DFT results

r2SCAN run on Hf4CN3 in R-3m, (01-18) surface finished: surface energy = 1.74 J/m2
r2SCAN run on TiMoAs2 (011) in Pmc2_1 finished: surface energy = 1.31 J/m2
r2SCAN+rVV10 run on W2Si (013) in Fddd finished: surface energy = 3.01 J/m2
r2SCAN run on BaCaGe (100) in Pnma finished: surface energy = 0.57 J/m2
r2SCAN run on YZnSn (10-14) in P6_3/mmc finished: surface energy = 1.04 J/m2
r2SCAN run on Nb8Fe in Fmmm, (131) surface, no spin finished: surface energy = 2.53 J/m2
r2SCAN run on Y2ReC2 (010) in Pnma finished: surface energy = 1.48 J/m2
r2SCAN run on Gd3Si2O8Br (010) in Ima2 finished: surface energy = 1.03 J/m2
r2SCAN run on Ba3IrN3 (20-21) in P6_3/m finished: surface energy = 0.58 J/m2
r2SCAN run on Er5Pt2Tl4 (210) in Pbam finished: surface energy = 1.13 J/m2
r2SCAN+rVV10 run on Ag3BO3 (01-15) in R-3c finished: surface energy = 0.73 J/m2
r2SCAN run on Lu6Te2S in P21/c, (102) surface finished: surface energy = 1.01 J/m2
PBEsol run on Y3Zr2N4 (01-14) in P-3m1 finished: surface energy = 1.26 J/m2
r2SCAN run on La2MnTiO6 in P21/c, (10-1) surface finished: surface energy = 1.16 J/m2
r2SCAN+rVV10 run on CaAl2Ge2 (20-21) in P-3m1 finished: surface energy = 0.97 J/m2
r2SCAN+rVV10 run on half-Heusler NbRuSb (111) (remark: may be polar) finished: surface energy = 2.24 J/m2